Q: What does DFT (PBE) give for Al substituting for Hg (site 2 of 2) in ZnHgS2 in Cm (1 in 9)?
A: The cell parameter a is 6.975 angstrom, the b-axis lattice constant is 12.09 angstrom, the length of lattice vector c is 6.618 angstrom, the average distance from the dopant site to its 4 nearest neighbors is 2.340 angstrom and the volume change per atom is -0.264 %.

Task: estimate the DFT (PBEsol) result for a (11-20)-oriented surface of hexagonal LaY2 in P-6m2, #187 (d_slab = 3.6 Å).
Answer: surface energy per unit area 1.10 J/m^2

Task: estimate the DFT (PBEsol) result for the (11-20) surface of MnFeNi in P3m1 (6.1 Å film) (remark: doubtful).
Answer: average nearest-neighbour interatomic distance 2.286 angstrom, geometric slab thickness excluding atomic radii 4.724 angstrom and shortest interatomic distance d_min 2.236 angstrom

Task: estimate the revTPSS result for a (100)-oriented surface of tetragonal Al5P4As in I-4, #82 (d_slab = 17.6 Å).
Answer: VBM depth below vacuum 5.18 eV